DFT results

Q: What does SevenNet-0 (machine-learned potential) give for AsB5PSb3 in R3m?
A: The elastic constant C44 is 42.16 GPa, the Poisson's ratio (Hill average) is 0.335, the Vickers hardness (empirical estimate) is 7.085 GPa, the longitudinal speed of sound in a polycrystal is 5.941 km/s, the transverse speed of sound in a polycrystal is 2.959 km/s and the elastic Debye temperature is 390.1 K.

Q: What does r²SCAN give for ordered Rb3Au2Br0.5Cl0.5 in I4/mmm (constrained to the Cs6Au4BrCl lattice)?
A: The mean distance to the nearest neighbour is 3.670 Å and the mean distance from the Rb site to its first shell of neighbours is 3.881 Å.

Q: What does HSE06 give for Au2CaSn2 in I4/mmm?
A: The calculated band gap is 0.00 eV.

Q: What does HSE06+D3(BJ) give for BiSb3Se2Te4 in R3m?
A: The calculated smallest direct gap is 0.393 eV.